First-principles data

CsPt<sub>2</sub>Te<sub>3</sub> [#166] / HSE06, intrinsic part, bands filled at 300 K / spin Hall conductivity σ<sub>SH</sub> from the HSE06 hybrid functional: -4 ħ/e S/cm / HSE06 spin Hall conductivity with spin polarization parallel to the spin current: 4 ħ/e S/cm
ZnIn<sub>2</sub>SnAs<sub>4</sub> [#121] / HSE06, intrinsic part, bands filled at 300 K / spin Hall conductivity σ<sub>SH</sub> from the HSE06 hybrid functional: -2 ħ/e S/cm / HSE06 spin Hall conductivity with spin polarization parallel to the spin current: 1 ħ/e S/cm
ordered Hf<sub>0.8</sub>Ti<sub>0.2</sub>C [#87] / HSE06, intrinsic part, bands filled at 300 K / spin Hall conductivity σ<sub>SH</sub> from the HSE06 hybrid functional: -360 ħ/e S/cm / HSE06 spin Hall conductivity with spin polarization parallel to the spin current: 22 ħ/e S/cm
Hf<sub>3</sub>SiN [#63] / HSE06, intrinsic part, bands filled at 300 K / spin Hall conductivity σ<sub>SH</sub> from the HSE06 hybrid functional: -594 ħ/e S/cm / HSE06 spin Hall conductivity with spin polarization parallel to the spin current: 167 ħ/e S/cm